First-principles data

| Compound | Case | Functional | Wiberg index of the Re–O_alc bond to the ligand | Re–ligand Wiberg bond order (carboxyl O donor) | Lowest Wiberg bond index (WBI) among the rhenium–oxo bonds | Highest Re–oxo Wiberg bond order | Bond order between rhenium and coordinated OH⁻ from Wiberg analysis | Re–OH2 Wiberg bond index |
|---|---|---|---|---|---|---|---|---|
| aqueous [ReO2(C6H6O7)(OH)(H2O)] | distorted octahedral, singlet, ligand bound by 1 alcohol O and 1 carboxyl O, protonated at carboxyl O ×2; ligand, in any protonation state: citrate | ωB97M-V/SMD//B3LYP-D4 with no outer waters | 0.75 | 0.40 | 1.64 | 1.70 | 0.81 | 0.22 |